Computed values

[r²SCAN on HSE06 geometries] AlN, carbon in an interstitial position, charge 0, spin 1, about Cs symmetry, nucleus: Al with 4 N at 1.87 to 1.90 Å, 4.59 Å from the atom with the most spin, mean of 2 alike (remark: the ground state is unsure; the isotropic part lacks core polarization): ²⁷Al isotropic hyperfine coupling constant = 5.90 MHz, ²⁷Al dipolar hyperfine coupling b (A_∥ = a_iso + 2b) = 0.48 MHz
[PBEsol on HSE06 geometries] α-Al₂O₃, substitutional arsenic impurity at the oxygen site, charge 0, spin 1/2, about C2 symmetry, nucleus: Al with 5 O at 1.76 to 2.17 Å and 1 As at 2.15 Å, 2.15 Å from the atom with the most spin, mean of 2 alike (remark: the isotropic part lacks core polarization): ²⁷Al isotropic hyperfine coupling constant = -18.9 MHz, ²⁷Al dipolar hyperfine coupling b (A_∥ = a_iso + 2b) = 0.85 MHz